Within HSE06-D3(BJ)//r²SCAN+rVV10, the reaction N-H* + SiH2Cl2 → N-SiH2Cl* + HCl (first ligand exchange) on Si(100)-(2×1):NH2,H with one NH2 and one H per dimer and the NH2 groups aligned along one side of the row (1.18 nm² cell) (remark: not checked against measurements) is found to have a pre-reaction adsorption energy, negative when bound of -0.52 eV.
The etch step (*O)2SiCl2 + Cl2(g) → (*O)SiCl3 + *OCl (Cl2 breaking the Si-O back bond; once the site has reacted with 1 HCl) on (101) face of low cristobalite (SiO2) bearing 4.9 Cl atoms per nm² (1.63 nm² cell) was studied in HSE06-D3(BJ)//r²SCAN+rVV10 with a CCSD(T) cluster correction (remark: not checked against measurements), where its initial-state adsorption energy E_ad (negative for binding) equals -0.27 eV and its reaction energy from separated reactants to product equals 1.37 eV.
Within r²SCAN+rVV10, the etch step F2(g) → F (on a further Ge) + F (on the site's neighbour Ge and the site's own Ge), with the surface's Ge-Ge (the named bond) parted (the first reaction of F2 near the Ge-Ge back bond of (*Ge)2GeF2; once the site has reacted with 1 HF) on Ge(111) with a monolayer of H (one on each outermost Ge atom) (1.25 nm² cell) (remark: not checked against measurements) is found to have an initial-state adsorption energy E_ad (negative for binding) of -0.16 eV and a reaction energy from separated reactants to product of -4.56 eV.